| Formula | Space group | System | Theory | Remark | Result |
|---|---|---|---|---|---|
| orthorhombic NbO2I | Pnma | mobile holes (h⁺) | r²SCAN + SOC | The undoped crystal's own electrons and holes change the coefficient by 10 μV/K or more up to 10¹⁸ per cm³ at 900 K, and the second set's often at heavier doping and lower temperature too. Those values hang on the gap, and on giving electrons and holes the same relaxation time. r2SCAN usually makes a gap too narrow. HSE06 gives these bands a gap of 1.67 eV | Seebeck coefficient at 900 K (doping 1e+18 per cm³) 625 μV/K; Seebeck coefficient at 900 K (doping 1e+19 per cm³) 532 μV/K; Seebeck coefficient at 900 K (doping 1e+20 per cm³) 336 μV/K; Seebeck coefficient at 900 K (doping 1e+21 per cm³) 150 μV/K |
| orthorhombic Cd2GeP4 | Pnma | - | r²SCAN + SOC | The undoped crystal's own electrons and holes change the coefficient by 10 μV/K or more up to 10¹⁸ per cm³ at 900 K, and the second set's often at heavier doping and lower temperature too. Those values hang on the gap, and on giving electrons and holes the same relaxation time. r2SCAN usually makes a gap too narrow. HSE06 gives these bands a gap of 1.26 eV | undoped carriers of each sign (600 K) 1.6e+16 per cm³; undoped carriers of each sign (900 K) 5.6e+17 per cm³ |
| triclinic Nb2Se9 | P-1 | - | r²SCAN + SOC | The undoped crystal's own electrons and holes change the coefficient by 10 μV/K or more up to 10¹⁸ per cm³ at 600 K and up to 10¹⁹ at 900 K, and the second set's often at heavier doping and lower temperature too. Those values, of which some even have their sign reversed, hang on the gap, and on giving electrons and holes the same relaxation time. r2SCAN usually makes a gap too narrow. HSE06 gives these bands a gap of 1.48 eV | undoped Seebeck coefficient (best conducting, 600 K) -782 μV/K; undoped Seebeck coefficient (best conducting, 900 K) -559 μV/K; undoped Seebeck coefficient (second, 600 K) 1 μV/K; undoped Seebeck coefficient (second, 900 K) 10 μV/K; undoped Seebeck coefficient (third, 600 K) -73 μV/K; undoped Seebeck coefficient (third, 900 K) -58 μV/K |
| mitrofanovite Pt3Te4 | R-3m | at 300 K | r²SCAN+rVV10 | - | cubic forces at classical thermal displacements percent of harmonic 18; four phonon percent of heat carrying phonons scattering 6; tunnelling percent of conductivity 1 |
| monoclinic Cu2B2SeS3 | C2 | n-type carriers | HSE06 + SOC | - | Seebeck coefficient at 900 K (doping 1e+18 per cm³) -570 μV/K; Seebeck coefficient at 900 K (doping 1e+19 per cm³) -375 μV/K; Seebeck coefficient at 900 K (doping 1e+20 per cm³) -205 μV/K; Seebeck coefficient at 900 K (doping 1e+21 per cm³) -88 μV/K |
| Ca2NCl | R-3m | electrons | r²SCAN + SOC | - | Seebeck coefficient at 900 K (doping 1e+18 per cm³) -682 μV/K; Seebeck coefficient at 900 K (doping 1e+19 per cm³) -484 μV/K; Seebeck coefficient at 900 K (doping 1e+20 per cm³) -289 μV/K; Seebeck coefficient at 900 K (doping 1e+21 per cm³) -117 μV/K |
| orthorhombic CaHfO3 | - | - | DFT (r2SCAN) | - | electronic permittivity 4.09; ionic permittivity 25.5; refractive index 2.02; birefringence 0.017; reflectance below the gap 0.114; electronic polarisability 7.68 Å³ per formula unit |
| hexagonal MoIr3 | P63/mmc | - | DFT (r2SCAN) | - | plasma energy (a) 5.5 eV; plasma energy (c) 5.7 eV |
| Ba3GaS4Cl | Pnma | - | r²SCAN+rVV10 and r²SCAN | - | electron Frohlich coupling 2.61; electron polaron binding 74 meV; electron polaron mass 1.1 m_e; hole Frohlich coupling 3.68; hole polaron binding 106 meV; mean longitudinal polar phonon 27 meV |
| anti-Ruddlesden-Popper Sr4P2O | I4/mmm | holes | r²SCAN + SOC | - | Seebeck coefficient at 900 K (doping 1e+18 per cm³) 757 μV/K; Seebeck coefficient at 900 K (doping 1e+19 per cm³) 559 μV/K; Seebeck coefficient at 900 K (doping 1e+20 per cm³) 362 μV/K; Seebeck coefficient at 900 K (doping 1e+21 per cm³) 176 μV/K |
| LiC3O3N3H3Cl | R3m | - | r²SCAN and r²SCAN+rVV10 | - | static permittivity 4.3 |
| rhombohedral Rb2Hf3OF12 | R-3m | absolute temperature 600 K | DFT (r2SCAN) | - | lattice thermal conductivity 0.86 W/(m K); isotopically pure lattice thermal conductivity 0.86 W/(m K); lattice thermal conductivity in 100 nm grains 0.83 W/(m K); lattice thermal diffusivity 0.31 mm²/s; isochoric heat capacity 2.79 MJ/(m³ K); heat capacity weighted anharmonic linewidth percent of frequency 7.0 |